Computed values

Compound & Symmetry & Method & Crystallographic density Dx [g cm⁻³] & E_hull (compound itself excluded from the hull) [meV/atom] & Cohesive energy Ec [eV atom⁻¹] & Density of states at the Fermi level [per eV per atom] \\
\hline
CoSi35C36 & P3m1, no. 156 & DFT-r2SCAN & 3.28 & 58 & 6.38 & 0.04 \\
InSc2N & Cmcm, no. 63 & DFT-r2SCAN & 5.39 & 80 & 5.10 & 0.34 \\